clean Pt(111) single-crystal surface, ordered monolayer of the alkyne C10H18 (R-C≡CH → RCC* + ½ H2, R = octyl), packing density 4.28 molecules/nm², 2 per supercell by r2SCAN+rVV10 on rev-vdW-DF2 geometries (remark: not checked against measurements) => monolayer formation energy per molecule from the uncoated substrate and the vapor (negative values favorable) -2.04 eV, substrate workfunction (WF) before SAM deposition 5.84 eV
WCl$_6$ + (CH$_3$)$_3$CNH$_2$ → W((CH$_3$)$_3$CNH)Cl$_5$ + HCl (protonolysis, gas phase) by ωB97X-D3(BJ) => ΔS$_r$(T = 298 K, P = 1 bar) -10.7 J/(mol K), zero-point vibrational energy contribution to the heat of reaction -11.6 kJ/mol